Calculated properties

According to PBEsol, the (010) surface plane of orthorhombic In3 Ni5 Sn2 (space group No. 63) (12.7 Å thick film) has an E_surf of 1.36 J m⁻². At the MACE-MPA-0 (machine-learned potential) level, the (010) surface plane of orthorhombic Al2 As2 Ga1 P1 (space group No. 44) (5.9 Å thick film) shows an E_surf of 0.67 J m⁻². At the TM level, the (110) surface plane of cubic Al1 Pt1 Ru1 Zn1 (space group No. 216) (17.0 Å thick film) (remark: doubtful: it includes the strain energy of another functional's geometry) shows an E_surf of 2.44 J m⁻². At the HISS level, the (10-10) surface plane of Ti2InN MAX phase (7.9 Å thick film) (remark: doubtful: it includes the strain energy of another functional's geometry) shows an E_surf of 2.40 J m⁻². According to HSE06, the (11-20) surface plane of rhombohedral Be1 Cd4 S1 Se4 (space group No. 160) (8.2 Å thick film) has an E_surf of 0.22 J m⁻². According to r2SCAN+SOC, the (100) surface of Ag2SbS3 (space group Imm2) (9.2 Å film) (remark: doubtful: it includes the strain energy of another functional's geometry) has an E_surf of 0.18 J m⁻². At the PET-MAD-S 1.6 (machine-learned potential) level, the (100) surface plane of tetragonal Bi1 Ca2 Pd2 (space group No. 127) (11.6 Å thick film) shows an E_surf of 0.85 J m⁻². At the r2SCAN-L level, the (110) surface of Ir4Ni5 (space group I4/mmm) (11.0 Å film) (remark: doubtful: it includes the strain energy of another functional's geometry) shows an E_surf of 2.48 J m⁻². According to PET-OMAD-S (machine-learned potential), the (100) surface of CaRuRhAs2 (space group I-4m2) (6.1 Å film) has an E_surf of 1.35 J m⁻². At the PET-OMAD-S (machine-learned potential) level, the (001) surface of Sr5Ga2 (space group C2/c) (12.1 Å film) shows an E_surf of 0.49 J m⁻². According to r²SCAN, the (010) surface plane of monoclinic F2 Mn1 O1 (space group No. 14) (12.3 Å thick film) has an E_surf of 0.39 J m⁻². According to HSE06, the (010) surface plane of orthorhombic O4 Si1 Sr2 (space group No. 70) (5.1 Å thick film) has an E_surf of 0.62 J m⁻². At the PET-OMat-S (machine-learned potential) level, the (100) surface plane of tetragonal Cu1 Ni1 Si2 Y1 (space group No. 119) (11.8 Å thick film) shows an E_surf of 1.65 J m⁻². According to PET-OMat-S (machine-learned potential), the (001) surface plane of tetragonal Cu1 Pt2 (space group No. 139) (11.2 Å thick film) has an E_surf of 1.82 J m⁻². At the HISS level, the (10-10) surface plane of trigonal Fr2 I6 Th1 (space group No. 164) (7.3 Å thick film) (remark: doubtful: it includes the strain energy of another functional's geometry) shows an E_surf of 0.06 J m⁻². According to r²SCAN, the (010) surface plane of monoclinic As2 B1 In3 Sb2 (space group No. 8) (8.4 Å thick film) has an E_surf of 0.44 J m⁻². According to MACE-MPA-0 (machine-learned potential), the (110) surface of Ba3Pd2Ge4 (space group C2/m) (11.9 Å film) has an E_surf of 0.62 J m⁻². According to PBEsol, the (001) surface plane of monoclinic Ir1 O4 Y1 (space group No. 14) (7.2 Å thick film) has an E_surf of 1.29 J m⁻². At the optPBE-vdW level, the (10-11) surface plane of trigonal Ir1 Ni2 Sb6 (space group No. 162) (11.3 Å thick film) (remark: doubtful: it includes the strain energy of another functional's geometry) shows an E_surf of 0.89 J m⁻². At the r²SCAN level, the (100) surface plane of tetragonal Ca1 Ga2 N4 Si1 (space group No. 121) (9.8 Å thick film) shows an E_surf of 2.31 J m⁻². According to r²SCAN, the (100) surface of InAl4P5 (space group I-4) (13.1 Å film) has an E_surf of 1.73 J m⁻². At the SevenNet-l3i5 (machine-learned potential) level, the (001) surface plane of cubic Ge1 Ta1 (space group No. 198) (7.6 Å thick film) shows an E_surf of 1.57 J m⁻². According to HSE06, the (11-20) surface plane of trigonal Cd1 Pb2 Se1 Te2 (space group No. 156) (6.6 Å thick film) has an E_surf of 0.32 J m⁻². According to PBEsol, the (11-20) surface plane of trigonal C4 Si1 Ta1 Ti2 (space group No. 156) (8.2 Å thick film) has an E_surf of 2.01 J m⁻².